DFT results

Compound	System	Functional	Remark	C 1s binding energy (referenced to the vacuum level of the adsorbate-free surface, calibrated to one measured line) [eV]
(101)-oriented α-cristobalite SiO2 with a single-silanol surface concentration of 4.9 × 10¹⁴ cm⁻²	C atom (bonded to 2 H, and to O and Si of the surface) of intact adsorbed CH2, coverage 0.61 × 10¹⁴ cm⁻²	PBEsol ΔSCF on r²SCAN+rVV10 geometries	its lab check passed, but had no case like this; at best metastable, as a reacted form is lower	291.30